{"compound": "Gd5Ge3C", "space_group": "P63/mcm", "method": "r²SCAN", "maximum atomic magnetic moment μ_max [Bohr magnetons]": 7.21, "spontaneous magnetization [T]": 0.00, "abs(P(E_F)) [%]": 0.0, "E(lowest non-FM order) − E(FM) [meV per magnetic atom]": -5}
{"compound": "Ag4As2Na", "space_group": "#166", "method": "r²SCAN", "volume [Å3/atom]": 20}
{"compound": "InNaS4Y2", "space_group": "#10", "method": "HSE", "calculated E_g (direct) [eV]": 1.58}
{"compound": "RbTlGeO4", "space_group": "I-4", "method": "HSE", "calculated E_g [eV]": 3.3}
{"compound": "VFe2B2", "space_group": "Cmmm", "method": "r²SCAN", "maximum atomic magnetic moment μ_max [Bohr magnetons]": 2.37, "spontaneous magnetization [T]": 0.00, "abs(P(E_F)) [%]": 0.0, "E(lowest non-FM order) − E(FM) [meV per magnetic atom]": -54.8}
{"compound": "lanthanum mononitride", "space_group": "#62", "method": "HSE", "calculated E_g [eV]": 0.9}
{"compound": "zinc-blende CdTe", "space_group": "F-43m", "method": "r²SCAN", "bulk modulus B_0 [GPa]": 40, "experimental value": "bulk modulus = 42.4 GPa (cubic, 298 K)"}
{"compound": "CrHO4V", "space_group": "#6", "method": "r2SCAN+U", "maximum atomic magnetic moment μ_max [Bohr magnetons]": 2.41, "spontaneous magnetization [T]": 0.75, "E(lowest non-FM order) − E(FM) [meV per magnetic atom]": 17}
{"compound": "NiPdO2", "space_group": "P63/mmc", "method": "r²SCAN", "remark": "the magnetic order is undecided", "maximum atomic magnetic moment μ_max [Bohr magnetons]": 1.00, "spontaneous magnetization [T]": 0.00, "abs(P(E_F)) [%]": 0.0, "E(lowest non-FM order) − E(FM) [meV per magnetic atom]": -2}
{"compound": "Co2GdNi4Si4", "space_group": "#38", "method": "r²SCAN", "maximum atomic magnetic moment μ_max [Bohr magnetons]": 7.04, "spontaneous magnetization [T]": 0.68, "abs(P(E_F)) [%]": 15, "E(lowest non-FM order) − E(FM) [meV per magnetic atom]": 11}
{"compound": "BMgNi2O5", "space_group": "#10", "method": "r²SCAN", "theoretical density [g/cm^3]": 4.73, "atomization energy per atom [eV atom⁻¹]": 5.46, "Fermi-level density of states [per eV per atom]": 0.138}
{"compound": "H6HfNaOs", "space_group": "#216", "method": "r²SCAN", "formation energy per atom [eV atom⁻¹]": -0.3}